Simulation summary

1. gaseous Co(CO)2(NO)(SMe2), name: dicarbonyl(dimethyl sulfide)(nitrosyl)cobalt: G0W0@ωB97X-D3(BJ)//ωB97X-D3(BJ) (remark: not checked against measurements; spin-contaminated) negative of the energy of occupied level 25 relative to vacuum, counted from the highest, degenerate levels grouped 15.9 eV, negative of the energy of occupied level 26 relative to vacuum, counted from the highest, degenerate levels grouped 15.9 eV, negative of the energy of occupied level 27 relative to vacuum, counted from the highest, degenerate levels grouped 16.0 eV, negative of the energy of occupied level 28 relative to vacuum, counted from the highest, degenerate levels grouped 16.3 eV, negative of the energy of occupied level 29 relative to vacuum, counted from the highest, degenerate levels grouped 16.7 eV, negative of the energy of occupied level 30 relative to vacuum, counted from the highest, degenerate levels grouped 18.8 eV
2. gaseous Rh(iPr-amd)(C2H4), name: (N,N'-diisopropylacetamidinato)(ethylene)rhodium: G0W0@ωB97X-D3(BJ)//ωB97X-D3(BJ) (remark: not checked against measurements) negative of the energy of occupied level 25 relative to vacuum, counted from the highest, degenerate levels grouped 20.1 eV, negative of the energy of occupied level 26 relative to vacuum, counted from the highest, degenerate levels grouped 22.2 eV, negative of the energy of occupied level 27 relative to vacuum, counted from the highest, degenerate levels grouped 23.5 eV, negative of the energy of occupied level 28 relative to vacuum, counted from the highest, degenerate levels grouped 24.9 eV, negative of the energy of occupied level 29 relative to vacuum, counted from the highest, degenerate levels grouped 26.7 eV, negative of the energy of occupied level 30 relative to vacuum, counted from the highest, degenerate levels grouped 28.9 eV
3. gaseous Mg(thd), name: (2,2,6,6-tetramethyl-3,5-heptanedionato)magnesium: G0W0@ωB97X-D3(BJ)//ωB97X-D3(BJ) (remark: not checked against measurements) negative of the energy of occupied level 25 relative to vacuum, counted from the highest, degenerate levels grouped 25.8 eV, negative of the energy of occupied level 26 relative to vacuum, counted from the highest, degenerate levels grouped 31.3 eV
4. gaseous VCl3(NEt2), name: trichloro(diethylamido)vanadium: G0W0@ωB97X-D3(BJ)//ωB97X-D3(BJ) (remark: not checked against measurements) negative of the energy of occupied level 25 relative to vacuum, counted from the highest, degenerate levels grouped 24.5 eV, negative of the energy of occupied level 26 relative to vacuum, counted from the highest, degenerate levels grouped 24.6 eV, negative of the energy of occupied level 27 relative to vacuum, counted from the highest, degenerate levels grouped 24.7 eV, negative of the energy of occupied level 28 relative to vacuum, counted from the highest, degenerate levels grouped 24.8 eV, negative of the energy of occupied level 29 relative to vacuum, counted from the highest, degenerate levels grouped 28.5 eV
5. gaseous MoCl3(OiPr), name: trichloro(isopropoxo)molybdenum: G0W0@ωB97X-D3(BJ)//ωB97X-D3(BJ) (remark: not checked against measurements) negative of the energy of occupied level 25 relative to vacuum, counted from the highest, degenerate levels grouped 31.1 eV
6. gaseous Cu(acac)(C2Me2), name: (acetylacetonato)(2-butyne)copper: G0W0@ωB97X-D3(BJ)//ωB97X-D3(BJ) (remark: not checked against measurements) negative of the energy of occupied level 25 relative to vacuum, counted from the highest, degenerate levels grouped 22.2 eV, negative of the energy of occupied level 26 relative to vacuum, counted from the highest, degenerate levels grouped 23.5 eV, negative of the energy of occupied level 27 relative to vacuum, counted from the highest, degenerate levels grouped 24.0 eV, negative of the energy of occupied level 28 relative to vacuum, counted from the highest, degenerate levels grouped 24.1 eV, negative of the energy of occupied level 29 relative to vacuum, counted from the highest, degenerate levels grouped 25.3 eV, negative of the energy of occupied level 30 relative to vacuum, counted from the highest, degenerate levels grouped 30.8 eV
7. gaseous PdH(hfac), name: (hexafluoroacetylacetonato)hydridopalladium: G0W0@ωB97X-D3(BJ)//ωB97X-D3(BJ) (remark: not checked against measurements) negative of the energy of occupied level 25 relative to vacuum, counted from the highest, degenerate levels grouped 25.7 eV, negative of the energy of occupied level 26 relative to vacuum, counted from the highest, degenerate levels grouped 32.9 eV, negative of the energy of occupied level 27 relative to vacuum, counted from the highest, degenerate levels grouped 38.3 eV, negative of the energy of occupied level 28 relative to vacuum, counted from the highest, degenerate levels grouped 41.1 eV
8. gaseous CoCp(CNMe), name: (cyclopentadienyl)(methyl isocyanide)cobalt: G0W0@ωB97X-D3(BJ)//ωB97X-D3(BJ) (remark: not checked against measurements) negative of the energy of occupied level 25 relative to vacuum, counted from the highest, degenerate levels grouped 29.9 eV